formula, space group, method, volume [Å³/atom]
YInSc₃AlN₆, "Cm, no. 8", PET-OMat-S (machine-learned potential), 11.9
ordered K₃AuSi₁.₅Ge₂.₅, "Pm, no. 6", PET-MAD-S 1.6 (machine-learned potential), 29.9